Calculated properties

GGA-PBEsol run on TiO (P-62m) finished: average DOS within approximately ±0.2 eV of the Fermi level = 0.152 states/eV per atom, unscreened plasma energy averaged over polarisation directions = 2.051 eV, unscreened plasma energy in the basal plane = 2.008 eV, Drude ħω_p (c-axis component) = 2.134 eV, orientationally averaged ρλ figure of merit = 47.09 10⁻¹⁶ Ω m², basal-plane ρλ = 46.00 10⁻¹⁶ Ω m²
rev-vdW-DF2 run on TaAl (P2_1/m, no. 11) finished: average DOS within approximately ±0.2 eV of the Fermi level = 0.496 states/eV per atom, ⟨v_F⟩ = 4.232 10⁵ m/s